First-principles data

Q: What does DFT (PBEsol) give for CoCeSi₃ (I4mm) (plane: (0 0 1), along: 1 0 0)?
A: The shear strength of the perfect crystal is 15.6 GPa and the shear strain at peak stress is 25 %.

Task: estimate the DFT (PBEsol) result for NiGd₆Te₂ (P6̄2m) (plane: (0 0 1), along: 1 0 0).
Answer: shear strength of the perfect crystal 6.0 GPa and shear strain at peak stress 20 %

Q: What does DFT (PBEsol) give for Cr2GaC MAX phase (P63/mmc) (plane: (0 0 1), along: 1 0 0)?
A: The shear strength of the perfect crystal is 9.74 GPa and the shear strain at peak stress is 10 %.

Task: estimate the DFT (r2SCAN) result for Mn₄YB₄ (P2/c) (plane: (0 1 0), along: 1 0 0).
Answer: shear strength of the perfect crystal 16.2 GPa and shear strain at peak stress 20 %